- TlInZnSiTe4 (space group I222), +1.5% uniaxial strain along [100], other dimensions held: SevenNet-l3i5 (machine-learned potential) energy relative to the unstrained cell 1.238 meV/atom, uniaxial stress, positive in tension 0.819 GPa
- Ag2B2TeS2Se (space group C2), +3.6% biaxial strain in the (001) plane: r²SCAN energy relative to the unstrained cell 14.33 meV/atom, mean in-plane stress, positive in tension 3.200 GPa
- InGaTe2 (space group I4/mcm), -1% uniaxial strain along [100]: PBEsol energy relative to the unstrained cell 0.347 meV/atom, uniaxial stress, positive in tension -0.394 GPa
- CaMg5Se6 (space group C2/m), +1% biaxial strain in the (100) plane: r²SCAN energy relative to the unstrained cell 1.772 meV/atom, mean in-plane stress, positive in tension 1.303 GPa
- BeCdSeTe (space group Pmm2), +0.5% uniaxial strain along [001]: r²SCAN energy relative to the unstrained cell 0.093 meV/atom, uniaxial stress, positive in tension 0.268 GPa
- SrZrSi2O7 (space group C2), +1% biaxial strain in the (001) plane: PBEsol energy relative to the unstrained cell 1.579 meV/atom, mean in-plane stress, positive in tension 1.968 GPa
- Ti2ZnGe3 (space group Amm2), +1% biaxial strain in the (100) plane: PET-OMAD-S (machine-learned potential) energy relative to the unstrained cell 1.656 meV/atom, mean in-plane stress, positive in tension 1.752 GPa
- Sr3Ca3GeO8 (space group C2/m), -3% biaxial strain in the (001) plane: PBEsol energy relative to the unstrained cell 22.02 meV/atom, mean in-plane stress, positive in tension -8.332 GPa